intermetallic FePd₈Au₃ (P-1)
functional: r²SCAN
μ_0M: 0.32 T
P(E_F): -45 %

Ru2PdGa4 (I4/mmm)
functional: r²SCAN
absorptive part of the interband relative permittivity at 0.5 eV: 63
absorptive part of the interband relative permittivity at 0.75 eV: 26
absorptive part of the interband relative permittivity at 1 eV: 22
absorptive part of the interband relative permittivity at 1.25 eV: 24
absorptive part of the interband relative permittivity at 1.5 eV: 17
absorptive part of the interband relative permittivity at 2 eV: 10

Zr2Ge (I4/mmm)
functional: r²SCAN
hyperbolic window width: 0.00 eV
⟨ε_2^inter⟩ (800–2500 nm): 33

stannite copper manganese tin selenide, Sn-119 Mossbauer data
functional: r²SCAN
Sn Mössbauer isomer shift with respect to CaSnO₃ or SnO₂: 1.92 mm/s
quadrupole splitting ΔE_Q of Sn: -0.01 mm/s
tin electric field gradient (V_zz): 0.08 ×10²¹ V/m²
η of the EFG at Sn: 0.29

intermetallic HfFeRh₄Zn₂ (P4/mmm)
functional: r²SCAN
400–700 nm absorption cross section per volume of a sphere in water in the small-particle limit: 11 μm²/μm³
700–1350 nm absorption cross section per volume of a sphere in water in the small-particle limit: 4.0 μm²/μm³

Sc5BeAl4 (P4/mmm)
functional: r²SCAN
plasma frequency ω_p: 3.15 eV
square root of the mean-square Fermi velocity: 4.35 ×10⁵ m/s
product of resistivity and mean free path: 23.3 ×10⁻¹⁶ Ω m²
minimum unscreened plasma frequency: 2.46 eV
highest plasma frequency ω_p in any direction: 3.44 eV
ρλ product along the best axis: 20.7 ×10⁻¹⁶ Ω m²

intermetallic Ag₃ZnAl₂ (Imma)
functional: r²SCAN
real part of the dielectric function at 633 nm: -20
ε_2 at 633 nm: 18

C₁₀H₂₁NO₇ (P2₁)
functional: HSE06
calculated E_g: 6.5 eV

lanthanum aluminum germanide La₂AlGe₂ (C2/c)
functional: r²SCAN
avg. Bader vol. (La): 24.1 Å^3
avg. Bader vol. (Al): 18.4 Å^3
avg. Bader vol. (Ge): 28.1 Å^3

intermetallic Ta₄Ru₅Ga (P4/mmm)
functional: r²SCAN
unscreened Drude plasma energy: 4.04 eV
lowest principal unscreened plasma frequency: 1.57 eV
energy of the lowest-lying plasmon: 16.54 eV
absorptance averaged over the solar spectrum in the opaque limit: 44 %
VLT (10 nm film): 18 %
hyperbolic window width: 0.17 eV

intermetallic CaZnGa₃ (I-4m2)
functional: r²SCAN
bulk modulus K: 65 GPa

thallium gold uranium telluride Tl₂Au₂UTe₄ (C2/m)
functional: HSE06
calculated minimum direct band gap: 1.07 eV